Within r2SCAN, Rh interstitial in a-Ta3N5 (charge state -1, averaged over the lowest-energy site in each cell) (remark: this method missed its lab check; a learned potential made the glass; charge or spin leaves the guest in some cells) is found to have a shortest Rh–X distance (X = any atom) of 2.06 angstrom.
The band of the Si-O stretch of OH bonded to Si (mixed with the motion of the slab's own bonds; 3 modes per cell) at the reacting site before the step Hf-O-H* + ZnEt2 → Hf-O-ZnEt* + C2H6 (earlier: HfCl4 binds at O-H and loses Cl as HCl, then H2O replaces the grafted group's Cl with OH, releasing HCl (three times)) on α-cristobalite SiO2(101) with 4.9 single silanols per nm² (1.6 nm² cell) was studied in r2SCAN+rVV10 (remark: not checked against measurements), where its infrared intensity I⊥ (per cell, field perpendicular to the surface plane) equals 140 km/mol.
Within r2SCAN+rVV10, a C atom (bonded to 2 C, and to Ru of the surface) of intact adsorbed dicobalt hexacarbonyl tert-butylacetylene on clean (110)-oriented RuAl surface (coverage 1.00 × 10¹⁴ cm⁻²) (remark: partly dissociated, with a bond stretched by over 18%; at best metastable, as a reacted form is lower) is found to have a smallest bond length d(C–C) of 1.40 angstrom, a longest C-C bond distance of 1.51 angstrom, an adsorbate–substrate bond distance d(C–Ru) of 1.93 angstrom and a height h above the top non-H atom of the adsorbate-free slab of 2.0 angstrom.
Within r2SCAN+rVV10, SiH2Cl2 adsorbed on AlN(10-10), with one OH on each top Al and one H on each top N (coverage 1.08 per nm², intact) (remark: the surface is metastable, as it has a lower form) is found to have a d_min(Si_ads-O_surf) of 1.72 angstrom, a shortest donor-H-to-acceptor distance in O-H···Cl hydrogen bonds from the surface of 2.23 angstrom, a largest change in d(Si–Cl) from the free to the adsorbed molecule of 0.272 angstrom and a largest change in d(Si–H) from the free to the adsorbed molecule of -0.008 angstrom.
Within r2SCAN, w-ZnO:Cd with Cd at 8.33% of cation sites ((0001) film, εxx = εyy = -3%, single SQS cell (Zn44Cd4O48), single ferroelectric domain) (remark: the same calculation in r2SCAN+rVV10 missed its lab check) is found to have a d33,eff of a clamped film along the film normal of 3.56 pm/V.
Within RPBE//rev-vdW-DF2, IrF5(ads) on Ir(100) (remark: the same calculation in rev-vdW-DF2 missed its lab check on binding energies) is found to have a harmonic Gibbs free energy of adsorption at 10 Pa and 200 °C of -1.26 eV, a harmonic Gibbs free energy of adsorption at 10 Pa and 300 °C of -0.96 eV and a harmonic Gibbs free energy of adsorption at 10 Pa and 400 °C of -0.67 eV.
The point defect Na_Ga in beta-gallium oxide (C2/m) (q = -2, 6-coordinate Ga site, point group Cs) was studied in RPBE at r2SCAN's lattice, where its length of the shortest Na–O bond at the defect center in a supercell of 80 lattice sites with single-k-point sampling equals 2.096 angstrom.
Within harmonic transition-state theory on r2SCAN+rVV10//rev-vdW-DF2, the reaction Ru(Me-amd)2(CO)2* → Ru(CH3NC(CH3)NCH2)(Me-amd)(CO)2* + H* on Ru(10-15) precovered with 5.9 Si per nm² (1.69 nm² cell, Me-amd: N,N'-dimethylacetamidinate) (remark: the same calculation in rev-vdW-DF2 missed its lab check on clean surfaces' barriers; an adsorbed state may be short-lived; may be too fast, as any rise to the separated fragments isn't counted) is found to have a log10 kf(200 °C) in s⁻¹ of 5.6, a log10 kf(300 °C) in s⁻¹ of 7.0 and a log10 kf(400 °C) in s⁻¹ of 8.1.
Within HISS, La on Ca's site in CaF2 (Fm-3m) (net spin 0 μB at charge -1 and 1 μB at charge -2) (remark: a lower electronic state was found; such barriers missed their lab check, and real ones can be far lower) is found to have a classical electron-capture energy barrier from the crossing of the configuration-coordinate curves, initial charge -1 of 0.18 eV and a nonradiative electron capture barrier in the Marcus approximation, charge state -1 before capture of 0.18 eV.
Within r2SCAN, In at the coincidence interface of Cu(111) with N-terminated wurtzite AlN(000-1) (substituting on the most open Cu site, one solute atom per 0.72 nm², matched at 13:9 surface cells, rotated by 13.9°, AlN strained by -2.2% and -2.2%) (remark: not checked against measurements; an idealized interface, with no sites tried inside the AlN; the cell's two interfaces act on each other across the thin layer) is found to have an energy change on moving the solute from a substitutional site in bulk Cu to the segregation site of -1.00 eV.
the gas-phase protolysis GeCl3OCH3 + CH3OH → GeCl2(OCH3)2 + HCl was studied in PBE0-D3(BJ)//ωB97X-D3(BJ), where its molar reaction enthalpy ΔrH at T = 298 K equals 23.6 kJ/mol.
Within ωB97M-V//ωB97X-D3(BJ), the gas-phase silylation MoH2(EtCp)2 + SiH4 → MoH2(EtCp)(SiH3) + EtCpH (EtCpH: 1-ethylcyclopentadiene) (remark: not checked against measurements; the saddle lies below the separated products; part of the path wasn't followed, so the barrier may be higher) is found to have an enthalpy of activation at 298 K (triplet pathway, from separated reactants) of 235.8 kJ/mol.
Within HSE06 ΔSCF on r2SCAN+rVV10 geometries, a surface Hf atom (bonded to 6 O, and to O of the adsorbate; 1.1 Å below the adsorbate-free surface's top heavy atom) beside intact adsorbed H2O on clean monoclinic HfO2(001) surface (coverage 0.95 × 10¹⁴ cm⁻²) (remark: its lab check passed, but had no case like this; the surface is metastable, as it has a lower form; its calibration, in a metal, may not carry over; at best metastable, as a reacted form is lower; less sure for a transition metal in a compound) is found to have an EB(Hf 4f7/2) (adsorbate-free surface E_vac = 0, calibrated to one experimental line) of 22.25 eV.
the gas-phase dissociation Ga(OH)(Me-amd)2⁺ → Ga(Me-amd)2⁺ + OH (Me-amd: N,N'-dimethylacetamidinato) was studied in ωB97M-V//ωB97X-D3(BJ) (remark: not checked against measurements), where its 0 K dissociation energy equals 1.72 eV.
The band of the antisymmetric Si-H stretch of SiH3 bonded to Si (2 modes per cell) at the reacting site after the step SiH3Cl(g) → SiH3* + Cl* (at the two atoms of one dimer (bare Si and bare Si)) on otherwise H-covered Si(001)-2×1 (2.4 nm² cell) was studied in r2SCAN+rVV10 (remark: the product may have lower forms), where its intensity-weighted band center in the harmonic approximation equals 2216 cm-1, its anharmonicity-corrected wavenumber (Morse model) equals 2139 cm-1 and its harmonic frequency ω of the deuterated analog (D for H) equals 1601 cm-1.
Within r2SCAN, Ni on Ag's site in Ag (Fm-3m) (108-site supercell) is found to have a net Bader charge of nickel of 0.06 e, a shortest Ni-Ag interatomic distance of 2.84 angstrom, an off-center displacement of Ni of 0.00 angstrom, a number of nearest neighbors of the Ni atom of 12, a relaxation volume of -8.0 Å³ and a one-third of the trace of the elastic dipole tensor of -5.2 eV.
the wet chemical oxidation of the Si-Si bond of Si(SiH3)(OH)2-SiH3 (Si cluster model) with aqueous H2O2 (stepwise oxidative pathway, 1 M etchant, 4 added explicit waters) was studied in PBE0-D3(BJ)/SMD//B3LYP-D4 (remark: this method missed its lab check; the change with temperature is unreliable), where its log10 of the Eyring rate constant per bond (s⁻¹) at 80 °C and 1 M etchant equals 0.1.
A nearest-neighbor H_i–B_Ga pair in gallium arsenide (charge -1, C3v symmetry, local vibrational mode: the highest of 4, mainly a stretch of B-H) was studied in HSE06 at r2SCAN's lattice, where its harmonic frequency calculated in the 64-atom host supercell with one k-point equals 2444 cm-1.
Within HSE06, a nearest-neighbor V_O–Ga_Hf pair in HZO (Pc) (polar orthorhombic phase, Hf and Zr in alternate (001) planes, charge +2, spin 1/2, on the O site with 2 Hf and 1 Zr at a mean 2.11 Å, about C1 symmetry, nucleus: O with 1 Hf at 2.07 Å, 2 Zr at 2.07 to 2.19 Å and 1 Ga at 2.37 Å, 2.71 Å from the atom with the most spin) is found to have a principal component of A(¹⁷O) with the smallest absolute value of -2.51 MHz, a ¹⁷O principal hyperfine coupling constant (middle by magnitude) of -2.59 MHz, a ¹⁷O principal hyperfine coupling constant (largest in magnitude) of -20.6 MHz and a core spin-polarisation contribution to A_iso(¹⁷O) of 4.75 MHz.
ZrO2:Sn (Pca2₁, Sn on 6.25% of cation sites) ((001) layer biaxially strained by +2%, one Zr30Sn2O64 quasirandom cell, no configurational averaging) was studied in r2SCAN+rVV10 (remark: not checked against measurements), where its cell length a equals 5.381 angstrom, its b-axis lattice parameter equals 5.158 angstrom and its c-axis lattice constant equals 5.035 angstrom.
Within DD-r2SCAN, the point defect Ta_i in α-alumina (minimum-energy configuration at every charge state) (remark: the supercell may bias an open shell's anisotropy; not checked against measurements) is found to have a P_min (q = +1, EF at VBM), lowest principal value of the elastic dipole tensor Pij (P > 0 for expansion) of 35.3 eV, an elastic dipole tensor, middle principal component, q = +1, EF at VBM, positive if the defect expands the lattice of 35.3 eV and a highest principal component of the elastic dipole tensor, P_max (charge state +1, Fermi level at the valence band maximum, positive for expansion of the host) of 42.7 eV.
the reaction Mo(N(CH3)2)2* → Mo(CH3NCH2)(N(CH3)2)* + H* on Mo/Si-terminated tetragonal MoSi2(110) was studied in rev-vdW-DF2 (remark: this method missed its lab check; the barrier may be too low, as DFT didn't follow the whole path), where its energy barrier for the surface reaction from the adsorbed initial state equals 0.63 eV.
an H-occupied O vacancy in amorphous In-Mg oxide with In:Mg = 5:1 (mean value over the sites) was studied in HISS (remark: a learned potential made the glass; not checked against measurements), where its minimum barrier for a single hop converting M–H to hydroxyl, q = +1 equals 1.34 eV.
Within DD-PBE0 on r2SCAN geometries, an additional Sc atom in F-doped silica glass (SiOF) with 7% F (midgap Fermi level) (remark: not checked against measurements; the glass is a bond-switching model) is found to have a ground-state charge state of 2 e.